First-principles data

When collinsite (Ca2MgH4P2O10) (-2% isotropic strain within the (001) plane) is calculated with PBEsol, the largest Ca–ligand distance in the first coordination shell is 2.698 angstrom and the ε_zz (z normal to the (001) plane) is 1.354 %. When CaCeCuO4 in Aem2 is calculated with LDA, the largest Ca–ligand distance in the first coordination shell is 2.646 angstrom. When CaMgHfGe2 in Cmmm is calculated with PBEsol, the largest Ca–ligand distance in the first coordination shell is 3.261 angstrom. We ran PBEsol on CaMoO3 in Cmcm (-4.5% isotropic strain within the (001) plane) and found that its largest Ca–ligand distance in the first coordination shell is 2.514 angstrom and its ε_zz (z normal to the (001) plane) is 2.206 %. We ran PBE on CaGa4O7 in C2/c (-2% isotropic strain within the (001) plane) and found that its largest Ca–ligand distance in the first coordination shell is 2.356 angstrom and its ε_zz (z normal to the (001) plane) is 1.534 %. When CaZn2Cu3 in Cmmm (-1.5% uniaxial strain along [100]) is calculated with r²SCAN, the largest Ca–ligand distance in the first coordination shell is 3.290 angstrom and the mean lateral strain ε_lat is 0.420 %. When calcium trisulfide (CaS3) in Pmm2 (pressure: 2 GPa) is calculated with PBEsol (remark: doubtful: the k-mesh, or the interpolation on it, may be too coarse), the largest Ca–ligand distance in the first coordination shell is 2.851 angstrom. We ran r²SCAN on SrCaAsI in Pmm2 (-0.5% isotropic strain within the (001) plane) and found that its largest Ca–ligand distance in the first coordination shell is 2.789 angstrom. When Ca2WN2 in C2/m (+1.5% isotropic strain within the (100) plane) is calculated with PBE, the largest Ca–ligand distance in the first coordination shell is 2.717 angstrom and the ε_zz (z normal to the (100) plane) is -0.498 %. When Li2Ca2SbAs in Pmm2 (+1.2% axial strain in the [100] direction) is calculated with PBE, the largest Ca–ligand distance in the first coordination shell is 3.478 angstrom and the mean lateral strain ε_lat is -0.122 %. We ran PBEsol on Ca2SrTi3O9 in Amm2 and found that its largest Ca–ligand distance in the first coordination shell is 2.778 angstrom. We ran PBE on orthorhombic calcium hydride (-0.8% isotropic strain within the (010) plane) and found that its largest Ca–ligand distance in the first coordination shell is 2.613 angstrom and its ε_zz (z normal to the (010) plane) is 0.435 %. We ran PBE on CaMgF4 in Cmmm (+2.4% uniaxial strain along [100]) and found that its largest Ca–ligand distance in the first coordination shell is 2.285 angstrom and its mean lateral strain ε_lat is -0.557 %. When Ca5CdO6 in Cm (-1.5% uniaxial strain along [100]) is calculated with PBEsol, the largest Ca–ligand distance in the first coordination shell is 2.381 angstrom and the mean lateral strain ε_lat is 0.464 %. When orthorhombic Ca3NAs (+1% isotropic strain within the (010) plane) is calculated with PBEsol, the largest Ca–ligand distance in the first coordination shell is 2.398 angstrom and the ε_zz (z normal to the (010) plane) is -0.467 %. We ran r²SCAN on CaCo2O4 in Pnma (+1% uniaxial strain along [100]) and found that its largest Ca–ligand distance in the first coordination shell is 2.454 angstrom and its mean lateral strain ε_lat is -0.222 %.